Computed values

Calculations on HgN2 (space group C2/m) (at 1 GPa) with DFT-PBEsol yield a volume per atom of 20.9 Å3/atom. Calculations on NbWSe5 (space group P21/m) with rev-vdW-DF2 yield a ΔEf of -0.57 eV per atom. With BLYP, we obtain for Ir5Co (space group Amm2, orthorhombic) (spins parallel) a magnetization M of 0.35 Bohr magnetons per atom. Calculations on C10H8Br2Cl2N2Pd (space group P-1) (at 1 GPa) with vdW-DF-C09 (remark: doubtful) yield an average electron effective mass of 6.91 m_0. Calculations on enargite-type copper selenophosphate (-3% biaxial strain in the (001) plane) with DFT-r2SCAN (remark: doubtful) yield an energy relative to the unstrained structure of 17.67 meV per atom. Calculations on Au4Ag3CdIn (space group P-1, triclinic) (P-1 order with 100% unlike pairs) with DFT-HSE06 yield a near-Fermi-level density of states (DOS, window half-width ≈ 0.4 eV) of 0.236 states/eV per atom. Calculations on a 2D form of Hf4ZrSe10 with optPBE-vdW yield an ionisation energy of 5.82 eV. Calculations on Sc4As2SbSe (space group P2/m, monoclinic) with DFT-r2SCAN yield a computed band gap Eg of 0.00 eV. With DFT-PBEsol, we obtain for Ti8Ru3Ag (space group P4/mmm) a ΔEf of -0.40 eV per atom. Calculations on TiFe2Ga5 (space group I4/mmm, tetragonal) with PET-OMat-S (machine-learned potential) (remark: without LO-TO splitting) yield an ω_max(Γ) of 257 cm^-1. With DFT-PBEsol, we obtain for CoPd2PtS6 (space group R-3, rhombohedral) a ΔEf of -0.29 eV per atom. With DFT-r2SCAN, we obtain for ScAlN2 (space group Cm, monoclinic) an average electron effective mass of 0.29 m_0.